Calculated properties

Compound, Space group, Method, Average of the 13 shortest interatomic distances from the Zr site [Å]
ZrTi2Ni2Si3, Pm, DFT (PBEsol), 2.893